* MoPd2Au2 (P-3m1), (10-10)-oriented surface, 7.2 Å film: PBEsol density of states within about 0.2 eV of the Fermi energy 0.789 states/eV per atom
* CuAuSn (I4/mmm): r2SCAN+SOC density of states within about 0.2 eV of the Fermi energy 0.286 states/eV per atom
* RhPd, (0001) film, about 9 Å thick ({0001} on the underlying hexagonal axes), with Au for the outermost Pd: LDA density of states within about 0.2 eV of the Fermi energy 1.188 states/eV per atom
* TaNiGa (P-6m2): PBEsol density of states within about 0.2 eV of the Fermi energy 0.756 states/eV per atom, average Fermi velocity 2.872 10⁵ m/s, shear modulus (VRH average) 94.34 GPa, modulus of elasticity (Hill average) 244.8 GPa, C11 344.8 GPa, C12 149.2 GPa
* Fe3Ga, (10-10) surface slab, about 13 Å thick: HSE06 density of states within about 0.2 eV of the Fermi energy 0.305 states/eV per atom, electron spin polarization in an energy window around E_F -21.56 %, largest atomic spin magnetic moment 3.046 Bohr magnetons
* La2Cu2O5 (Pbam), (100)-oriented surface, 8.1 Å film: vdW-DF3-opt1 density of states within about 0.2 eV of the Fermi energy 0.418 states/eV per atom
* Hf5TaC6, (010) film, about 15 Å thick ({110} on the underlying cubic axes), with B for the outermost C: HSE06 density of states within about 0.2 eV of the Fermi energy 0.252 states/eV per atom
* paramontroseite vanadium(IV) oxide, (100)-oriented surface, 9.3 Å film: PBEsol density of states within about 0.2 eV of the Fermi energy 0.422 states/eV per atom, electron spin polarization in an energy window around E_F 95.67 %, largest atomic spin magnetic moment 0.977 Bohr magnetons
* ordered PdGe0.5Si0.5 (P21), (100)-oriented surface, 9.8 Å film: BLYP density of states within about 0.2 eV of the Fermi energy 0.314 states/eV per atom
* IrCo2Ni (P-6m2): PBEsol density of states within about 0.2 eV of the Fermi energy 1.264 states/eV per atom, average Fermi velocity 2.619 10⁵ m/s, electron spin polarization in an energy window around E_F -23.77 %, shear modulus (VRH average) 125.8 GPa, modulus of elasticity (Hill average) 324.3 GPa, C11 458.1 GPa
* IrRh2Zn (I-4m2), (100)-oriented surface, 7.6 Å film: TM density of states within about 0.2 eV of the Fermi energy 0.990 states/eV per atom
* La3Pd, (100) film, about 7 Å thick, with Y for the outermost La: vdW-DF-cx density of states within about 0.2 eV of the Fermi energy 1.200 states/eV per atom
* Zr3Fe2Au (P4/mmm), (101)-oriented surface, 8.9 Å film: r2SCAN density of states within about 0.2 eV of the Fermi energy 0.924 states/eV per atom
* La2PtAl (R3m), (11-20)-oriented surface, 11.3 Å film: optPBE-vdW density of states within about 0.2 eV of the Fermi energy 1.045 states/eV per atom
* MnCoNiSe3 (P21/m), nanosheet, 1 layer: r2SCAN (remark: doubtful) density of states within about 0.2 eV of the Fermi energy 0.459 states/eV per atom, electron spin polarization in an energy window around E_F 52.60 %, largest atomic spin magnetic moment 3.798 Bohr magnetons
* Mg2Zr2Zn, (001) film, about 10 Å thick (on the ordered crystal's own axes): optB88-vdW density of states within about 0.2 eV of the Fermi energy 0.774 states/eV per atom
* Sc3Ru2NiSn3, (10-10) surface slab, about 13 Å thick (on the ordered crystal's own axes), with Ti for the outermost Sc: HSE06 density of states within about 0.2 eV of the Fermi energy 0.488 states/eV per atom
* uranium monosilicide (USi) (Pnma), (010)-oriented surface, 7.0 Å film: r2SCAN density of states within about 0.2 eV of the Fermi energy 1.174 states/eV per atom, electron spin polarization in an energy window around E_F 22.06 %, largest atomic spin magnetic moment 1.904 Bohr magnetons
* Mg2Zn2Al, (100) surface slab, about 13 Å thick (on the ordered crystal's own axes): HISS density of states within about 0.2 eV of the Fermi energy 0.362 states/eV per atom
* gadolinium chromate(V) zircon, (110)-oriented surface, 5.1 Å film: PBEsol density of states within about 0.2 eV of the Fermi energy 0.561 states/eV per atom, electron spin polarization in an energy window around E_F 99.83 %, largest atomic spin magnetic moment 6.854 Bohr magnetons
* HfRuCoAl (F-43m), (110)-oriented surface, 4.3 Å film: PBEsol (remark: doubtful) density of states within about 0.2 eV of the Fermi energy 0.996 states/eV per atom
* MgLaCu2 (P63/mmc): TASK density of states within about 0.2 eV of the Fermi energy 0.664 states/eV per atom
* V2In (I4/mmm): PBEsol density of states within about 0.2 eV of the Fermi energy 0.705 states/eV per atom, average Fermi velocity 3.465 10⁵ m/s, shear modulus (VRH average) 90.95 GPa, modulus of elasticity (Hill average) 226.2 GPa, C11 248.4 GPa, C12 118.5 GPa
* LaTaSi3, (11-20) surface slab, about 9 Å thick (on the ordered crystal's own axes), with Ge for the outermost Si: r2SCAN density of states within about 0.2 eV of the Fermi energy 0.630 states/eV per atom
* TiIr3 (P63/mmc), (10-10)-oriented surface, 9.5 Å film: r2SCAN (remark: doubtful) density of states within about 0.2 eV of the Fermi energy 0.844 states/eV per atom
* Ni2H (P-3m1), (10-10)-oriented surface, 10.9 Å film: PBEsol density of states within about 0.2 eV of the Fermi energy 1.283 states/eV per atom, electron spin polarization in an energy window around E_F -56.93 %, largest atomic spin magnetic moment 0.464 Bohr magnetons
* RhNiP (P-62m), (10-10)-oriented surface, 15.3 Å film: HSE06 density of states within about 0.2 eV of the Fermi energy 0.280 states/eV per atom
* HfFe6Sn6 (P6/mmm), (10-11)-oriented surface, 12.2 Å film: PBEsol (remark: not the ground state) density of states within about 0.2 eV of the Fermi energy 0.819 states/eV per atom, electron spin polarization in an energy window around E_F -22.86 %, largest atomic spin magnetic moment 2.370 Bohr magnetons
* Si2CGe (Fmm2): TASK density of states within about 0.2 eV of the Fermi energy 0.024 states/eV per atom
* molybdenum(IV) oxide (MoO2), (110) surface slab, about 10 Å thick, with Se for the outermost O: r2SCAN density of states within about 0.2 eV of the Fermi energy 0.495 states/eV per atom
* LuFeNO (P4/mmm): PBEsol density of states within about 0.2 eV of the Fermi energy 0.672 states/eV per atom, average Fermi velocity 2.518 10⁵ m/s, electron spin polarization in an energy window around E_F -71.27 %, shear modulus (VRH average) 106.2 GPa, modulus of elasticity (Hill average) 264.9 GPa, C11 281.2 GPa
* Sc3Zn4Si2 (P-62m), (10-10)-oriented surface, 16.7 Å film: SOGGA density of states within about 0.2 eV of the Fermi energy 0.393 states/eV per atom